Within sX-LDA, Mg$_2$ZnCd$_3$Se$_4$Te$_2$ (P1) (remark: doubtful: it includes the strain energy of another functional's geometry) is found to have an energy of mixing from MgZn2Se2Te and MgCd2Se2Te in the Cm structure of 1.429 meV/atom.